Simulation summary

## Pt₃Zn (No. 139), keeping the Ir₃Zn lattice
DFT-PBEsol results
bulk resistivity at room temperature: 25.8 micro-ohm cm

## RhNi₂Al₃ (No. 123)
DFT-PBEsol results
bulk resistivity at room temperature: 8.4 micro-ohm cm

## Pd5In (P-6m2), on the lattice of Ag5In
DFT (r2SCAN) results
bulk resistivity at room temperature: 55.4 micro-ohm cm

## Hf₃ZrSn₂C₂ (No. 156)
DFT (r2SCAN) results
bulk resistivity at room temperature: 17.2 micro-ohm cm

## ScCoNiB₂ (No. 119)
DFT (r2SCAN) results
bulk resistivity at room temperature: 9.7 micro-ohm cm

## CaRhZn (No. 74)
DFT-PBEsol results
bulk resistivity at room temperature: 24.5 micro-ohm cm

## ordered TiGa₀.₅Al₁.₅ (No. 65)
DFT (r2SCAN) results
bulk resistivity at room temperature: 15.8 micro-ohm cm

## Ba₄AgZn (No. 123)
DFT-PBEsol results
bulk resistivity at room temperature: 65.3 micro-ohm cm

## Hf₂NbCN₂ (No. 139)
DFT (r2SCAN) results
bulk resistivity at room temperature: 23.3 micro-ohm cm

## MgYLa₂O (No. 123)
DFT-PBEsol results
bulk resistivity at room temperature: 32.7 micro-ohm cm

## HfLi (No. 129)
DFT-PBEsol results
bulk resistivity at room temperature: 30.3 micro-ohm cm

## BaSrIn (No. 216)
DFT-PBEsol results
bulk resistivity at room temperature: 77.0 micro-ohm cm

## Y2NiZn (P4/mmm)
DFT-PBEsol results
remark: doubtful
bulk resistivity at room temperature: 27.4 micro-ohm cm

## SrYAg₂ (No. 123)
DFT (r2SCAN) results
bulk resistivity at room temperature: 21.0 micro-ohm cm

## Y₂ZrRh₃ (No. 164)
DFT-PBEsol results
bulk resistivity at room temperature: 20.9 micro-ohm cm

## TiMo₅Sb₂ (No. 115)
DFT-PBEsol results
bulk resistivity at room temperature: 19.9 micro-ohm cm

## Ta₂CoAl₃ (No. 166)
DFT (r2SCAN) results
bulk resistivity at room temperature: 39.8 micro-ohm cm

## TaW₃Mo₃Al (No. 146), keeping the TaNb₃Mo₃Al lattice
DFT (r2SCAN) results
bulk resistivity at room temperature: 71.2 micro-ohm cm

## YNiZn₄ (No. 187)
DFT (r2SCAN) results
bulk resistivity at room temperature: 26.7 micro-ohm cm

## TaW₅Mo₂ (No. 139)
DFT-PBEsol results
bulk resistivity at room temperature: 4.4 micro-ohm cm

## Ni₆GaAs (No. 123)
DFT (r2SCAN) results
remark: doubtful
bulk resistivity at room temperature: 46.0 micro-ohm cm

## Zr₃Nb₃C₄ (No. 5)
DFT-PBEsol results
bulk resistivity at room temperature: 70.8 micro-ohm cm

## Ta₃MoSnP₃ (No. 38)
DFT (r2SCAN) results
bulk resistivity at room temperature: 116.8 micro-ohm cm

## BaZn2Al3 (P6/mmm)
DFT (r2SCAN) results
bulk resistivity at room temperature: 14.2 micro-ohm cm